{"formula": "3C-SiC", "sg": "F-43m", "case": "vacancy of Si, 3C polytype, charge +1, spin 1/2, about C2v symmetry, nucleus: C with 4 Si at 1.89 to 1.90 Å, 5.43 Å from the atom with the most spin, mean of 4 alike", "xc": "hybrid DFT (HSE06)", "remark": "a lower, rearranged state exists; the state is in doubt; may be spin-contaminated", "isotropic HFCC for ¹³C [MHz]": -9.06, "b(¹³C) (where A∥ = a + 2b) [MHz]": -1.48, "N↑ − N↓ in the atom's Voronoi cell [electrons]": -0.012, "integrated s spin density inside the atomic PAW sphere [electrons]": -0.001, "PAW-sphere p spin population of the atom [electrons]": -0.006}
{"formula": "diamond (C)", "case": "C–C defect pair (C_i–C_i), charge -1, spin 1/2, about C1 symmetry, nucleus: C with 4 C at 1.53 to 1.55 Å, 2.4 Å from the atom with the most spin", "xc": "r2SCAN on HSE06 geometries", "remark": "in a test radical the isotropic part was over 25% off the all-electron value", "isotropic HFCC for ¹³C [MHz]": 33.2, "b(¹³C) (where A∥ = a + 2b) [MHz]": 1.77}